Simulation summary

At the r²SCAN+rVV10 level, SnS2 [R-3m] shows a Sn-projected ⟨ωph⟩ of 140 cm-1 and a S-projected ⟨ωph⟩ of 247 cm-1.

According to r²SCAN+U, VB2O4 [C2/c] has a V-projected ⟨ωph⟩ of 272 cm-1, a B-projected ⟨ωph⟩ of 839 cm-1 and an O-projected ⟨ωph⟩ of 597 cm-1.